## Cd2Mn2SeTe3 (Cm)
SevenNet-0+D3(BJ) (machine-learned potential) results
remark: without LO-TO splitting
highest-frequency Γ mode without LO–TO splitting: 220 cm^-1

## zinc-blende aluminium arsenide (F-43m), ε_biax = +1.6% in the (110) plane
DFT (PBEsol) results
remark: doubtful
effective mass of electrons: 0.32 mₑ
expt.: unstrained AlAs (F-43m): electron mass 0.71 m_e (low temperature)